Rb3Tm2ScTe6 (C2/m); r²SCAN+rVV10 shifted to the HSE06 gap (remark: 4f levels left out); calculated onset above band gap: 0.78 eV; onset of direct absorption at 10 per μm: 2.77 eV; direct absorption at 589 nm: 0.00 per μm; efficiency of an ideal solar cell 0.5 μm thick by direct absorption: 7.2 %
Mg2Pd2Ga (C2/c); r2SCAN meta-GGA; colour CIELAB (L*): 85; colour CIELAB (a*): 0.00; colour CIELAB (b*): 6; colour CIELAB (C*): 6
NiPd2Pt5 (I4/mmm); r2SCAN meta-GGA; nearest neighbours (Ni–Pt): 2.71 Å; nearest neighbours (Pt–Pt): 2.71 Å; nearest neighbours (Pd–Pd): 2.75 Å
LaZrGa3 (Cmcm); r2SCAN meta-GGA; mean Bader basin volume (La): 22.7 Å³; mean Bader basin volume (Zr): 18.2 Å³; mean Bader basin volume (Ga): 22.9 Å³
CaMnF4 (I4/mcm); GW (G0W0@r²SCAN); calculated least direct gap: 7.38 eV; calculated band gap with spin-orbit coupling: 7.28 eV; quasiparticle weight at valence top: 0.79; quasiparticle weight at conduction bottom: 0.87
Rb8Au3O2 (P-1); r2SCAN meta-GGA; formation energy: -0.59 eV per atom
Mg8Ag2Al (Imm2); r2SCAN meta-GGA; field gradient Vzz (Ag): 2.63 ×10²¹ V/m²; field gradient's asymmetry (Ag): 0.44; field gradient Vzz (Al): -0.51 ×10²¹ V/m²; field gradient's asymmetry (Al): 0.29; quadrupole coupling size (Al): 1.81 MHz; highest NQR line (Al): 0.534 MHz
Na2Cd2IrO6 (C2/m); r2SCAN meta-GGA; electron density of states mass: 3.9 m_e; effective density of conduction states at 300 K: 1.9e+20 per cm³; distance to the next conduction band of its spin: 0.26 eV; hole mass: 2.7 m_e; hole density of states mass: 4.7 m_e; effective density of valence states at 300 K: 2.6e+20 per cm³
K2Ba3Cu2Sb2S10 (C2/m); r²SCAN+rVV10; energy above hull: 4 meV/atom; cohesive energy: 4.03 eV/atom; density: 4.12 g/cm³; formation energy with spin-orbit coupling: -1.235 eV/atom
Ba2ZnWO6 (Fm-3m); r2SCAN meta-GGA; bulk over shear modulus: 2.30; longitudinal sound speed: 5.42 km/s; transverse sound speed: 2.84 km/s; mean sound speed: 3.18 km/s; Debye temperature: 398 K; minimum lattice thermal conductivity: 1.1 W/(m K)
La4Sb2O (P21/m); r²SCAN+rVV10; electrons per atom (filled shells, Sb 5p): 3.7; band centre from the Fermi level (filled shells, Sb 5p): -2.55 eV; electrons per atom (filled shells, O 2p): 4.6; band centre from the Fermi level (filled shells, O 2p): -5.45 eV
YB12H12 (C2/c); r2SCAN meta-GGA; hole mass (along a): 2.4 m_e; hole mass (along b): 28 m_e
CaSc4Au5 (P4/mmm); r2SCAN meta-GGA; electrons per atom (filled shells, Sc 3d): 1.9; band centre from the Fermi level (filled shells, Sc 3d): -2.46 eV; electrons per atom (filled shells, Au 5d): 9.6; band centre from the Fermi level (filled shells, Au 5d): -5.12 eV
CsRbWS4 (P21/m); r²SCAN+rVV10; electron density of states mass: 4.8 m_e; effective density of conduction states at 300 K: 2.6e+20 per cm³; distance to the next conduction band: 0.00 eV; hole mass: 1.6 m_e; hole density of states mass: 3.2 m_e; effective density of valence states at 300 K: 1.4e+20 per cm³
Ti2Mn2CoRhGe2 (P-4m2); r2SCAN meta-GGA; electrons per atom (filled shells, Ti 3d): 2.9; band centre from the valence band top (filled shells, Ti 3d): -2.69 eV; electrons per atom (filled shells, Mn 3d): 6.2; band centre from the valence band top (filled shells, Mn 3d): -1.52 eV; electrons per atom (filled shells, Co 3d): 8.0; band centre from the valence band top (filled shells, Co 3d): -2.47 eV
VRh6Ir (P4/mmm); r2SCAN meta-GGA; states at the Fermi level per eV per atom of its element (V 3d): 1.01; states at the Fermi level per eV per atom of its element (Rh 4d): 0.86; states at the Fermi level per eV per atom of its element (Ir 5d): 1.53
Tl3Bi3NpS8 (R-3m); r²SCAN+rVV10 shifted to the HSE06 gap; refractive index at 589 nm (across c): 3.72; refractive index at 589 nm (along c): 3.69
Hf2SbTe2 (P21/m); r²SCAN+rVV10; mean interband ε2 from 800 to 2500 nm: 16
Mg8Al (I4/mmm); r2SCAN meta-GGA; interband ε2 (3 eV): 2.6; interband ε2 (5 eV): 0.51
Hf3GeN (Cmcm); r2SCAN meta-GGA; reflectance (450 nm): 43 %; reflectance (550 nm): 47 %; reflectance (633 nm): 49 %; reflectance (650 nm): 50 %
NiFe2(PO4)2 (P21); r²SCAN+U; bulk over shear modulus: 2.06; longitudinal sound speed: 6.43 km/s; transverse sound speed: 3.50 km/s; mean sound speed: 3.90 km/s; Debye temperature: 517 K; minimum lattice thermal conductivity: 1.5 W/(m K)
Ba2BiRhO6 (Fm-3m); r2SCAN meta-GGA; electrons per atom (filled shells, Rh 4d): 6.8; band centre from the Fermi level (filled shells, Rh 4d): -4.02 eV; electrons per atom (filled shells, O 2p): 5.1; band centre from the Fermi level (filled shells, O 2p): -2.95 eV
Fr2USe4 (I4/mmm); r²SCAN+rVV10; volume: 38.1 Å³ per atom
Pt2AgAu4 (P1); r2SCAN meta-GGA; mean Bader basin volume (Pt): 17.3 Å³; mean Bader basin volume (Ag): 14.8 Å³; mean Bader basin volume (Au): 17.0 Å³